Calculated properties

Task: estimate the r2SCAN meta-GGA result for an ordered alloy with Sn substituting for 1 of 8 Ge atoms in Ge (#227) (P-43m Ge7Sn cell, zero net charge, (111)[11-2] shear deformation with all other strains free to relax).
Answer: strain normal to the plane (at 21% shear strain) 0.4 %, strain normal to the plane (at 24.5% shear strain) 0.3 %, strain normal to the plane (at 28% shear strain) 0.3 %, strain normal to the plane (at 31.5% shear strain) 0.1 % and strain normal to the plane (at 35% shear strain) -0.2 %